DFT-r2SCAN predicts that Sc2Ni2Sn (Cmmm) has a lowest optical-branch frequency at the BZ center (negative for an imaginary mode) of 100.5 cm⁻¹. DFT-PBEsol predicts that TaMoVCrC₂ (P4mm, No. 99) (remark: without LO-TO splitting) has a highest optical phonon frequency at Γ of 716 cm⁻¹. MS2 predicts that MgGa₂Te₄ (P4̄2m, No. 111) has a mean atomic volume of 32.0 Å³ per atom. r²SCAN+rVV10 predicts that Nb₄GePN₂ (P6̄m2, No. 187) has a mean density of states in a window of roughly ±0.2 eV centred on EF of 0.459 states/eV per atom.